Simulation summary

GGA-PBEsol predicts that SrCaTiSnO₆ in Pmmm, no. 47 (remark: doubtful: the cell and its end members may not have kept one structure) has a Sr₂TiSnO₆–Ca₂TiSnO₆ mixing energy (P4/mmm endmembers as reference) of 0.900 meV/atom.